Ba4Au2AsP (space group P2/m), Si replacing P, 1/4 substitution by HSE03 => total spin moment per cell 1 Bohr magnetons, largest atomic spin magnetic moment 0.219 Bohr magnetons
MgZrRhAl (space group F-43m), neutral Rh-on-Mg antisite defect, 32-atom supercell by SCAN+rVV10 (remark: doubtful) => total spin moment per cell 0.435 Bohr magnetons, largest atomic spin magnetic moment 0.185 Bohr magnetons
rocksalt PbTe, W replacing Pb, 1/16 substitution by mTASK => total spin moment per cell 4 Bohr magnetons, largest atomic spin magnetic moment 2.860 Bohr magnetons
InGa3Se4 (space group Pmm2), Sb replacing Se (site 2 of 4), 1/16 substitution by rVV10 (remark: doubtful) => total spin moment per cell 0.187 Bohr magnetons, largest atomic spin magnetic moment 0.048 Bohr magnetons
LaIn2BiSe4 (space group P2/m), As replacing Se (next to 2 Bi, 3 In and 1 La), 1/16 substitution by optB88-vdW (remark: doubtful) => total spin moment per cell 0.331 Bohr magnetons, largest atomic spin magnetic moment 0.067 Bohr magnetons
Sr3V2O8 (space group R-3m), P replacing O (5-fold site), 1/32 substitution by r²SCAN+D3(BJ)-ATM => total spin moment per cell 1 Bohr magnetons, largest atomic spin magnetic moment 0.410 Bohr magnetons
MnFe2Al (space group I4/mmm), Ir substituting for Fe, 1 in 16 by BEEF-vdW (remark: doubtful) => total spin moment per cell 0.001 Bohr magnetons, largest atomic spin magnetic moment 2.298 Bohr magnetons
La2Sn2O7 (space group Fd-3m), Sc replacing Sn, 1/8 substitution by r²SCAN => total spin moment per cell 1 Bohr magnetons, largest atomic spin magnetic moment 0.089 Bohr magnetons
NiHgF6 (space group R-3), neutral Ni vacancy, 32-atom supercell by r²SCAN => total spin moment per cell 2 Bohr magnetons, largest atomic spin magnetic moment 0.181 Bohr magnetons
scheelite-type BaWO4 (space group I41/a), Ru replacing W, 1/4 substitution by r²SCAN+rVV10 => total spin moment per cell 2 Bohr magnetons, largest atomic spin magnetic moment 0.927 Bohr magnetons
2H delafossite AgAlO2, Cr replacing Ag, 1/8 substitution by r²SCAN => total spin moment per cell 5 Bohr magnetons
InAl4Sb5 (space group I-4m2), neutral Sb vacancy (site 3 of 3), 30-atom cell by GGA-PBEsol (remark: doubtful) => total spin moment per cell 0.499 Bohr magnetons, largest atomic spin magnetic moment 0.058 Bohr magnetons